| crystal | space group | case | method | remark | common logarithm of the equilibrium N-to-host atom ratio in solid solution at 100 °C | common logarithm of the equilibrium N-to-host atom ratio in solid solution at 400 °C | common logarithm of the equilibrium N-to-host atom ratio in solid solution at 800 °C |
|---|---|---|---|---|---|---|---|
| TaSi2 | P6222 | interstitial N, under 1 bar each of NH3 and H2, if no compound forms | RPBE on rescaled r²SCAN geometries | not checked against measurements | -35.1 | -19.0 | -11.4 |